Simulation summary

GGA-PBEsol predicts that monoclinic Sn<sub>2</sub>Cu<sub>3</sub>Ni<sub>2</sub>Co (space group Pm, #6) (uniaxial strain ε = +1.5% along [100]) has a d<sub>max</sub> from Co to its first coordination shell of 2.864 Å and a mean strain normal to the load axis of -0.500 %.
PBE+D3(BJ) predicts that monoclinic AsCl<sub>5</sub> (arsenic pentachloride) (space group P2<sub>1</sub>/c, #14) has a ⟨ε<sub>∞</sub>⟩ of 3.126 and a long-wavelength index of refraction (isotropic average) of 1.768.
GGA-PBEsol gives hexagonal Mo<sub>2</sub>WN<sub>3</sub> (space group P-6m2, #187) (uniaxial strain ε = -2% along [0001]) a calculated energy band gap of 0.00 eV.
PET-MAD-S 1.6 (machine-learned potential) gives Os4Hg3Si3 (space group C2/m) (remark: without LO-TO splitting) a highest optical phonon frequency at Γ of 463 cm-1.
GGA-PBE predicts that rhombohedral Al<sub>3</sub>LaO<sub>6</sub> (space group R3, #146) (lattice fixed to that of InAl<sub>3</sub>O<sub>6</sub>) has an average nearest-neighbor distance of 1.913 Å and a ⟨d<sub>NN</sub>⟩ (La site, 6-fold coordination) of 2.463 Å.
GGA-PBEsol gives a freestanding sheet of MnI<sub>2</sub> (manganese(II) iodide) (uniaxially strained by +2% along a shortest lattice vector, transverse dimensions unchanged) a highest spin moment of any atom of 4.305 μ_B, an elastic strain energy of 1.819 meV per atom and a 2D uniaxial stress σ (positive in tension) of 0.631 N/m.
GGA-PBE predicts that Mg3Au (space group P63/mmc) (+1.6% biaxial strain in the (0001) plane) has an a-axis length of 4.782 Å, a c-axis lattice parameter of 8.483 Å, a D<sub>calc</sub> of 5.336 g cm⁻³, an average nearest-neighbor distance of 2.765 Å, a shortest center-to-vertex distance in the Mg coordination polyhedron of 2.761 Å and a d<sub>max</sub> from Mg to its first coordination shell of 3.129 Å. Experimentally, unstrained Mg3Au (DO18, P63/mmc) has a = 4.64, c = 8.46 Å.
PET-OMAD-S (machine-learned potential) gives hexagonal TaNb<sub>4</sub>N<sub>5</sub> (space group P-6m2, #187) (uniaxial strain ε = -1% along [0001]) an elastic strain energy of 1.869 meV per atom and a σ (uniaxial, tension positive) of -5.907 GPa.